{"formula": "dissociative attachment of a free electron to InH2F (gas phase, products InH2⁻ and F)", "xc": "PBE0-D3(BJ)//ωB97X-D3(BJ)", "remark": "not checked against measurements", "minimum energy thermochemically required for the reaction at 0 K [eV]": 3.62}
{"formula": "hcp cobalt metal", "sg": "P6_3/mmc", "case": "V(Co)-mediated Ta(Co) diffusion, path: the lowest for long-range travel", "xc": "RPBE", "remark": "a rival form or path lies close; this method missed its lab check", "lowest principal value of the elastic dipole difference, saddle point minus orientation-averaged ground state (positive = expansive) [eV]": -1.5, "middle eigenvalue of ΔP = P_saddle − ⟨P_ground state⟩, with ⟨ ⟩ the average over orientations (positive for lattice expansion) [eV]": 4.4, "largest eigenvalue of ΔPij = Pij(saddle) − ⟨Pij(ground state)⟩ averaged over orientations (positive for lattice expansion) [eV]": 7.0}
{"formula": "BuPO3H2 adsorbed on Si(100)-(2×1), with one H on each dimer atom", "case": "coverage 0.42 per nm², intact", "xc": "RPBE-D3//r²SCAN+rVV10", "remark": "not checked against measurements", "adsorption energy (negative if bound) [eV]": -0.59}
{"formula": "low-density amorphous InGaZnO4 (5.24 g/cm³)", "case": "In atom (bonded to 4 O and 1 H; to 5 O without the defect; 1.83 Å from the defect) at an O vacancy holding one H (charge +1; as H on metal; the missing O was bonded to 2 In and 2 Zn; nearest metals Zn at 1.7 Å, In at 2.3 Å, Zn at 2.4 Å, In at 2.8 Å and Zn at 4.3 Å)", "xc": "r2SCAN meta-GGA", "remark": "such values missed their lab check, which had only other elements; a learned potential made the glass; includes a lasting rearrangement of the glass", "nuclear quadrupole interaction constant C_Q(¹¹⁵In) [MHz]": -166, "EFG asymmetry parameter η": 0.85}
{"formula": "formation of cyclo[CCCH2CH2CCH(O)CH2CH2]* and H* from cyclo[CCCH2CH2CH(O)CHCH2CH2]* on the Ir(211) facet", "xc": "harmonic transition-state theory on RPBE//rev-vdW-DF2", "log10 of the forward rate coefficient in s⁻¹ at 200 °C": 0.5, "log10 of the forward rate coefficient in s⁻¹ at 300 °C": 2.7, "log10 of the forward rate coefficient in s⁻¹ at 400 °C": 4.2, "log10 of the reverse rate coefficient in s⁻¹ per surface site at 300 °C, for unit coverages of the reacting species": 5.5}
{"formula": "gas-phase reaction TiCp(OiPr)3 → TiCpH(OiPr)2 + Me2CO", "xc": "PBE0-D3(BJ)", "imaginary frequency of the transition state (absolute value) [cm-1]": 236, "internuclear distance of the partially broken C-H bond in the activated complex [Å]": 1.824, "internuclear distance of the partially broken Ti-O bond in the activated complex [Å]": 2.595, "forming Ti-H bond length in the transition state [Å]": 1.746}
{"formula": "Pca2_1-phase ZrO2(101)", "case": "polar axis c, with water at a chemical potential of -1.0 eV from a free molecule's energy at 0 K, lowest termination found, mean of both sides, with H⁺ taken off on the polarization's positive face and H⁺ added on its negative one", "xc": "r²SCAN+rVV10", "remark": "not checked against measurements", "water coverage [H2O per nm²]": 8.1}
{"formula": "β-Si3N4(0001) with 6.0 NH2 and 6.0 NH per nm²", "case": "N atom (in C7H13HfN2; bonded to 2 H and Hf; donating an H bond to N) of the adsorbed product of the step N-Hf(C5H5)(NMe2)2* + NH3 → N-Hf(C5H5)(NH2)(NMe2)* + HNMe2 (earlier: HfCp(NMe2)3 binds at N-H and loses NMe2 as HNMe2), coverage 0.67 per nm²", "xc": "HSE06 ΔSCF on r²SCAN+rVV10 geometries", "remark": "not checked against measurements; the product may have lower forms", "N 1s core-level shift with respect to N bound to 3 H atoms in gaseous NH3 [eV]": -4.13}
{"formula": "short-circuited Ru(0001)/Pca2_1-Hf0.5Zr0.5O2(111)/Ru(0001) heterostructure", "case": "8 cation planes thick, ordered alloy, hcp Ru strained to fit the film, abrupt single-domain model, polarization counted from cubic fluorite", "xc": "r²SCAN+rVV10", "remark": "not checked against measurements", "polarisation along the film normal at mid-thickness as a proportion of its bulk value [%]": 107}
{"formula": "gas-phase reaction GaH2(NiPr2) → GaH2(NHiPr) + propene", "xc": "transition-state theory on ωB97M(2)//PBE0-D3(BJ)", "remark": "not checked against measurements", "log10 of the high-pressure-limit unimolecular rate constant k∞ in s⁻¹ at 200 °C": -19.1, "log10 of the high-pressure-limit unimolecular rate constant k∞ in s⁻¹ at 300 °C": -13.4, "log10 of the high-pressure-limit unimolecular rate constant k∞ in s⁻¹ at 400 °C": -9.3}
{"formula": "Ta(CH3OH)(CH3O)2(NH) adsorbed on the N termination of epsilon-TaN(10-11)", "xc": "rev-vdW-DF2", "remark": "this method missed its lab check", "formation energy (reference states: Ta(s), CH4(g), H2O(g), NH3(g), H2(g)) [eV]": -2.83}
{"formula": "(100) iron monoaluminide surface", "sg": "Pm-3m", "case": "17.0 Å slab, relaxed in the 1×1 cell, cut between atomic planes 1.42 Å apart, with Fe outermost on one side and Al on the other", "xc": "r2SCAN meta-GGA", "remark": "a lower, probably false magnetic state was set aside", "WF (on the side cut with Fe outermost) [eV]": 4.12, "WF (on the side cut with Al outermost) [eV]": 3.15}
{"formula": "O vacancy near an interface of the HfO2/SiO2/Si(001) stack", "case": "0.1 Å into the amorphous HfO2 from interface 2, the first interface of SiO2 with HfO2, total charge +1, reaction: H in the O vacancy → the vacancy + H on a nearby anion", "xc": "r²SCAN + transition-state theory with a kT/h prefactor", "remark": "one path at one site in one model; not checked against measurements", "decadic logarithm of the forward rate constant in 1/s, corrected for zero-point energy, at 125 °C": -11.2, "decadic logarithm of the forward rate constant in 1/s, corrected for zero-point energy, at 400 °C": -1.1}
{"formula": "gaseous LaFCl2⁻", "case": "doublet, anion of: dichlorofluorolanthanum", "xc": "ωB97X-D3(BJ)", "net Hirshfeld charge on the La atom [e]": 0.27, "net Hirshfeld charge on the F atom [e]": -0.42, "Hirshfeld charge on each Cl atom [e]": -0.43, "spin population (Hirshfeld) of the lanthanum atom": 0.96, "spin population (Hirshfeld) of the fluorine atom": 0.01, "integrated spin density on each Cl atom (Hirshfeld partitioning)": 0.01}
{"formula": "cation-anion co-doped ZrO2 (Sc on 12.5% of metal sites, F on 6.25% of anion sites) in the antipolar orthorhombic Pbca phase", "case": "stress-free, one quasi-random Zr28Sc4O60F4 cell", "xc": "r2SCAN meta-GGA", "remark": "not checked against measurements", "total energy relative to the ferroelectric orthorhombic phase (Pca21) [meV per formula unit]": -7.6}
{"formula": "amorphous indium zinc oxide with an atomic In:Zn ratio of 1:2", "case": "O atom (bonded to 2 In and 2 Zn at 1.94 to 2.36 Å), defect-free, quenched sample 2", "xc": "LAK on r²SCAN geometries", "remark": "such values missed their lab check; a learned potential made the glass", "¹⁷O C_Q [MHz]": -2.93}
{"formula": "pair of neutral Cu and Ir atoms in vacuum", "case": "lowest electronic state found, relative to the separate atoms", "xc": "scalar-relativistic PBE0", "remark": "not checked against measurements; lacks spin-orbit coupling, which matters here", "interaction potential at an internuclear distance of 1.6 Å [eV]": 7.603, "interaction potential at an internuclear distance of 1.8 Å [eV]": 1.241, "interaction potential at an internuclear distance of 2 Å [eV]": -1.271, "interaction potential at an internuclear distance of 2.2 Å [eV]": -2.076}
{"formula": "180° DW on (31-40) in wurtzite-type ZnS", "case": "an IDB* with a kink every 3½ cells, whose step moves those kinks, at +4% biaxial strain across the polar axis", "xc": "r²SCAN+rVV10", "remark": "not checked against measurements; small changes of the gap are unreliable", "theoretical band-gap energy (of a single domain, on the supercell's k-mesh) [eV]": 2.47, "theoretical band-gap energy (with the walls, on the supercell's k-mesh) [eV]": 2.45, "ΔEv (relative to single domain) [eV]": 0.02, "conduction band edge relative to a single domain's [eV]": 0.01}
{"formula": "thermal ALD of molybdenum on Mo(110) with MoOCl4 as the precursor, followed by CH3CH2I and then H2", "case": "doses: 10 Pa for 2 s then 100 Pa for 10 s then 100 Pa for 10 s, with 5 s purges", "xc": "a mean-field microkinetic model on r²SCAN+rVV10//rev-vdW-DF2 (worse than guessing on published processes)", "remark": "this model missed its lab check; saturation is unsure, as dense layers rebuild the surface; no growth of Mo, with solid MoO2 favoured; that may be false, as this functional puts deposition too far uphill", "net Mo loading per cycle at T = 100 °C [atoms/nm²]": 0.00, "net Mo loading per cycle at T = 200 °C [atoms/nm²]": 0.00, "net Mo loading per cycle at T = 300 °C [atoms/nm²]": 0.00, "net Mo loading per cycle at T = 400 °C [atoms/nm²]": 0.00}
{"formula": "decomposition of adsorbed CHNH to adsorbed CNH and adsorbed H on the silicon-terminated (10-11) face of hexagonal MoSi2", "xc": "harmonic transition-state theory on r²SCAN+rVV10//rev-vdW-DF2", "remark": "the same calculation in rev-vdW-DF2 missed its lab check on barriers", "log10 of the forward rate coefficient in s⁻¹ at 200 °C": -0.7, "log10 of the forward rate coefficient in s⁻¹ at 300 °C": 1.8, "log10 of the forward rate coefficient in s⁻¹ at 400 °C": 3.5, "log10 of the reverse rate coefficient in s⁻¹ per surface site at 300 °C, for unit coverages of the reacting species": 3.3}
{"formula": "the gas-phase dissociative ionization e⁻ + Se(OH)(OiPr) → Se(OH) + OiPr⁺ (rearranged) + 2 e⁻", "xc": "r²SCAN-D4//ωB97X-D3(BJ)", "remark": "not checked against measurements", "minimum energy thermochemically required for the reaction at 0 K [eV]": 8.04}
{"formula": "clean MgO(100) slab", "case": "surface Mg atom (bonded to 5 O, and to Cl of the adsorbate; 0.1 Å above the adsorbate-free surface's top heavy atom; one of 3 alike) beside intact adsorbed BCl3, coverage 0.71 per nm²", "xc": "r²SCAN ΔSCF on r²SCAN+rVV10 geometries", "remark": "its lab check passed, but had no case like this; its calibration, in a metal, may not carry over; a bond of the surface opens", "Mg 2p3/2 BE (vs. E_vac of the adsorbate-free surface, one-point calibration to experiment) [eV]": 54.08}
{"formula": "NbAs", "sg": "I41md", "case": "free-standing 2.36 nm thick (001) film, 16 atomic layers, unlike faces with the top one Nb-terminated, 300 K, current along the more conductive in-plane <100> axis", "xc": "r2SCAN meta-GGA", "remark": "not checked against measurements; magnetic here, unlike the bulk, perhaps spuriously", "ballistic conductance normalised to width [G₀/nm]": 5.99, "G_ballistic/A [×10¹⁵ S/m²]": 0.197, "(G_bal/A)/(G_bal/A)_bulk": 3.90, "electrical conductivity normalized to the bulk value for the same constant relaxation time": 3.20, "relative contribution of the majority spin channel to the total ballistic conductance [%]": 51}
{"formula": "cyclo-C(CHCH3)CHCHCHCH adsorbed on the Al/Ir-terminated IrAl(110) surface", "xc": "detailed balance with unit sticking on rev-vdW-DF2", "remark": "this method missed its lab check on binding energies", "desorption rate constant at 200 °C, log10(k/s⁻¹)": -6.3, "desorption rate constant at 300 °C, log10(k/s⁻¹)": -1.9, "desorption rate constant at 400 °C, log10(k/s⁻¹)": 1.1}
{"formula": "amorphous In-Ga-Zn-O (In:Ga:Zn = 1:2:1)", "case": "In atom (bonded to 5 O; 2.94 Å from the defect) at an O vacancy (charge +2; the missing O was bonded to 2 In and 1 Ga; nearest metals Ga at 2.0 Å, In at 2.0 Å, In at 2.9 Å, In at 3.4 Å and Ga at 3.5 Å)", "xc": "r2SCAN meta-GGA", "remark": "not checked against measurements; a learned potential made the glass; includes a lasting rearrangement of the glass; without the cell's charged background, about 0.2 eV higher per unit of positive charge; with the core hole its sign may differ", "In 1s binding energy shift without final-state effects, relative to the In average in the defect-free film [eV]": -0.19, "ΔEB(In 1s, initial state) with respect to the same site in the defect-free cell [eV]": -0.13}
{"formula": "4H-carborundum", "case": "Co(i), 4H polytype, charge +1, spin 1, about C3v symmetry, nucleus: Si with 4 C at 1.86 to 1.93 Å and 1 Co at 2.52 Å, 2.52 Å from the atom with the most spin, mean of 3 alike", "xc": "HSE06 hybrid DFT", "remark": "the isotropic part lacks core polarization", "Si-29 contact hyperfine constant [MHz]": -6.90, "anisotropic part b of the silicon-29 hyperfine interaction (where A∥ = a + 2b) [MHz]": -0.86}
{"formula": "amorphous In-Ga-Zn-O (In:Ga:Zn = 5:1:6)", "case": "Zn atom (with a share of the trapped electrons; neighbours O at 1.93, 2.03 and 2.08 Å; nearest metal In at 2.59 Å; 4.19 Å from the defect) at interstitial H (charge -1; as a hydroxyl; nearest metals In at 2.6 Å, Zn at 2.6 Å, In at 2.7 Å, Zn at 2.7 Å and In at 2.8 Å)", "xc": "r2SCAN meta-GGA", "remark": "not checked against measurements; a learned potential made the glass; the structure isn't a minimum in HSE06; it may ionize in a larger cell; metals trap two of the electrons, and in HSE06 such forms are almost never as stable as charge +1; without the cell's charged background, about 0.2 eV higher per unit of positive charge; with the core hole its sign may differ", "Zn 1s binding energy shift without final-state effects, relative to the Zn average in the defect-free film [eV]": 0.77, "ΔEB(Zn 1s, initial state) with respect to the same site in the defect-free cell [eV]": 0.64}
{"formula": "cubic indium monoarsenide", "sg": "F-43m", "case": "Cu(i), charge +1, no free-carrier scattering, 1e20 defects/cm³", "xc": "HSE06 (partly with r²SCAN force constants) + T-matrix and Boltzmann transport", "remark": "the same calculation in r2SCAN missed its lab check on dopants that give free carriers; the defect's scattering is probably a little low; rough, as an atom is too loosely held to be harmonic", "κL (300 K, massless defect, IFC perturbation only) [W m-1 K-1]": 13.6}
{"formula": "a free-standing (010) film of 6 cation layers cut from polar orthorhombic (Pca21) Hf0.5Zr0.5O2", "case": "polar axis c, Hf and Zr in alternate planes, 1×2 cell, bare", "xc": "r²SCAN+rVV10", "remark": "not checked against measurements; it may have no barrier to the lower form; only metastable", "vertical distance from cation layer 1 to cation layer 2, counted from the surface and averaged over the upper and lower faces [Å]": 2.264, "vertical distance from cation layer 2 to cation layer 3, counted from the surface and averaged over the upper and lower faces [Å]": 2.702, "vertical distance from cation layer 3 to cation layer 4, counted from the surface and averaged over the upper and lower faces [Å]": 2.327}
{"formula": "reaction MoO2Cl2(AsH3)(g) + e⁻ → MoO2Cl2⁻(g) + AsH3(g)", "xc": "PBE0-D3(BJ)//ωB97X-D3(BJ)", "remark": "not checked against measurements", "minimum energy thermochemically required for the reaction at 0 K [eV]": -2.50}
{"formula": "clean monoclinic HfO2(-111)", "case": "ordered monolayer of the phosphonic acid C12H27O3P (R-PO(OH)2 → RPO3H* + H*, R = dodecyl, H* on a surface anion), 2.29 molecules per nm², 1 per cell", "xc": "r²SCAN+rVV10 on rev-vdW-DF2 geometries", "remark": "not checked against measurements; protons moved, so the layer isn't quite the equation's product", "SAM formation energy per molecule vs the unfunctionalized surface and gas-phase precursor (negative if exothermic) [eV]": -4.83}
{"formula": "antipolar orthorhombic (Pbca) ZrO2 doped with 6.25 cat.% Mn, charge-compensated by oxygen vacancies on 3.12% of the O sites", "case": "stress-free, one quasi-random Zr30Mn2O62 cell", "xc": "r²SCAN+rVV10", "mean qB(Mn) [e]": 1.51, "mean qB(Zr) [e]": 2.68, "mean qB(O) [e]": -1.35}